formula & case & method & remark & ¹⁷O quadrupolar coupling constant C_Q [MHz] \\
\hline
amorphous InGaZnO4 of low density (5.53 g/cm³) & O atom (bonded to 1 In, 1 Ga and 1 Zn; 3.00 Å from the defect) at interstitial H (charge +1; as a hydroxyl; nearest metals Zn at 2.6 Å, In at 2.7 Å, In at 2.8 Å, Ga at 3.2 Å and Ga at 3.2 Å) & HSE06 on r2SCAN geometries & such values missed their lab check; a learned potential made the glass; includes a lasting rearrangement of the glass & 5.49 \\